DFT results

When Li2InAlS2Se2 (C2) is calculated with r²SCAN, the volume is 22.9 Å³ per atom.
We ran r²SCAN on PbZn5S4Te2 (Cm) and found that its volume is 24.4 Å³ per atom.